{"formula": "InF3", "sg": "Cmcm", "xc": "r²SCAN", "energy separation between the two highest valence bands [eV]": 0.00}
{"formula": "MnPO4", "sg": "P-1", "xc": "r²SCAN+U", "conduction-band effective mass [m0]": 1.80}
{"formula": "Hf2NiRh5", "sg": "Pbam", "xc": "r²SCAN", "DOS(EF) [per eV per atom]": 0.69}
{"formula": "Cu5Sb2", "sg": "Ibam", "xc": "r²SCAN", "ρλ product along the least favorable axis [×10⁻¹⁶ Ω m²]": 15.8}
{"formula": "AgTi2Se4", "sg": "P2/m", "xc": "r²SCAN", "elastic modulus c46 [GPa]": 1.8}
{"formula": "K4NpS5", "sg": "I4/m", "case": "237Np nuclear gamma resonance (NGR) spectrum", "xc": "r²SCAN+rVV10", "Np isomer shift relative to NpAl2 [mm/s]": -29}
{"formula": "W3MnIr4", "sg": "I4/mmm", "xc": "r²SCAN", "shear modulus of elasticity [GPa]": 175, "Young's modulus [GPa]": 444, "Poisson's ratio (μ)": 0.27, "crystal density [g/cc]": 19.6, "K [GPa]": 319, "elastic anisotropy (universal index)": 0.46}
{"formula": "La4NiZn", "sg": "F-43m", "xc": "r²SCAN", "ωp [eV]": 1.41, "Fermi-surface rms average of vF [×10⁵ m/s]": 1.64, "interconnect figure of merit ρλ [×10⁻¹⁶ Ω m²]": 43.7}
{"formula": "CsCuF3", "sg": "I4/mcm", "xc": "r²SCAN shifted to the HSE06 gap", "refractive index extrapolated to infinite wavelength": 1.60, "high-frequency relative permittivity": 2.56, "real part of the complex refractive index at 589 nm": 1.62, "Δn (long-wavelength limit)": 0.108, "Δn at 589 nm": 0.127, "Abbe value": 36}
{"formula": "MnNi3Pt4", "sg": "Pmma", "xc": "r²SCAN", "calculated bandgap [eV]": 0.00}
{"formula": "ZnSO4", "sg": "I-4", "xc": "r²SCAN", "rate of change of the band gap with pressure [meV/GPa]": 16.3, "calculated change in band gap per unit volumetric strain [eV]": -0.29, "calculated logarithmic volume derivative of the minimum direct bandgap [eV]": -1.83, "K [GPa]": 17.6}
{"formula": "LiNiAcF6", "sg": "P312", "xc": "HSE06", "calculated minimum direct energy gap [eV]": 6.56, "calculated band gap with SOC [eV]": 6.51}
{"formula": "Ba2Cu5Al5", "sg": "Amm2", "xc": "r²SCAN", "shear modulus of elasticity [GPa]": 41.3, "Young's modulus [GPa]": 104, "Poisson's ratio (μ)": 0.25, "crystal density [g/cc]": 5.27, "K [GPa]": 70.1, "elastic anisotropy (universal index)": 0.40}
{"formula": "Nb4NiP", "sg": "P4/mcc", "xc": "r²SCAN", "ρλ product along the least favorable axis [×10⁻¹⁶ Ω m²]": 20.2}
{"formula": "PbTeO3", "sg": "P41", "xc": "r²SCAN", "conduction-band effective mass [m0]": 0.87}
{"formula": "CsCeMnSe3", "sg": "Cmcm", "xc": "r²SCAN+rVV10", "atomic volume [Å^3/atom]": 32.2}
{"formula": "ScZr2Ru", "sg": "Immm", "xc": "r²SCAN", "shear modulus of elasticity [GPa]": 61.7, "Young's modulus [GPa]": 155, "Poisson's ratio (μ)": 0.26, "crystal density [g/cc]": 6.70, "K [GPa]": 107, "elastic anisotropy (universal index)": 0.22}
{"formula": "CaCoSnO4", "sg": "Imma", "xc": "r²SCAN+U", "convex hull distance ΔE_hull [meV/atom]": 57, "crystal density [g/cc]": 5.07, "formation energy E_f calculated with spin–orbit coupling (SOC) [eV per atom]": -2.141}
{"formula": "ScNi5Ga7", "sg": "Imm2", "xc": "r²SCAN", "remark": "metallic, and in good metals electrons carry most of the heat", "Pugh's ductility index (B/G)": 2.00, "longitudinal sound velocity vL [km/s]": 5.49, "transverse sound velocity [km/s]": 3.01, "average elastic wave velocity vm [km/s]": 3.35, "Debye temperature (ΘD) [K]": 420, "minimum lattice thermal conductivity κ_min [W m-1 K-1]": 1.1}
{"formula": "Fe2NiAu", "sg": "P4/mmm", "xc": "r²SCAN", "ωp [eV]": 6.79, "Fermi-surface rms average of vF [×10⁵ m/s]": 7.29, "interconnect figure of merit ρλ [×10⁻¹⁶ Ω m²]": 9.13, "ħω_p,min [eV]": 6.62, "max. plasma freq. [eV]": 6.87, "resistivity–mean free path product along the best axis [×10⁻¹⁶ Ω m²]": 8.71}
{"formula": "Rb3NaAg2As2", "sg": "Pm", "xc": "r²SCAN+rVV10", "As 4p orbital occupancy per atom": 4.5, "mean energy of the filled arsenic 4p states measured from the valence band edge [eV]": -1.02}
{"formula": "YNi5As2", "sg": "Immm", "xc": "r²SCAN", "avg. Bader vol. (Y) [Å^3]": 14.6, "avg. Bader vol. (Ni) [Å^3]": 12.6, "avg. Bader vol. (As) [Å^3]": 16.6}
{"formula": "C14H12N2S4", "sg": "P21/c", "xc": "HSE06", "calculated minimum direct energy gap [eV]": 4.14, "calculated band gap with SOC [eV]": 4.14}
{"formula": "NpHCl2", "sg": "P63/mmc", "xc": "r²SCAN+rVV10", "effective mass of holes in the a–b plane [m0]": 9.4}